{"formula": "Sc2GeTe", "sg": "R3m", "xc": "PET-MAD-S 1.6 (machine-learned potential)", "Voigt–Reuss–Hill shear modulus [GPa]": 38.07, "Hill-averaged Young's modulus [GPa]": 94.90, "C11 [GPa]": 105.2, "C12 [GPa]": 27.00, "C13 [GPa]": 45.91, "C33 [GPa]": 119.4}